DFT results

r²SCAN predicts that Fe₃CoPtNi₇ (Pmmm, No. 47) (-0.5% biaxial strain in the (001) plane) has a D(E) averaged from about 0.4 eV below to about 0.4 eV above EF of 0.564 states/eV per atom, a spin polarisation of the electronic states near the Fermi level of -50.42 % and a largest atomic spin magnetic moment of 3.136 μB.